DFT results

compound & symmetry & case & functional & remark & result \\
\hline
TiSn$_{3}$S$_{7}$Se & R3m, rhombohedral & substitutional Bi impurity at the Sn site, 1 in 6 & HSE03 & doubtful & calculated largest energy gap near the Fermi level 0.512 eV; net magnetic moment of the simulation cell (spin only) 0.000 μ_B; highest spin moment of any atom 0.000 μ_B \\
La$_{4}$Ti$_{3}$O$_{12}$ & R$\bar{3}$, rhombohedral & substitutional S impurity at the O site (4-fold site), 1 in 24 & DFT-r2SCAN & - & energy of substitution 3.6 eV \\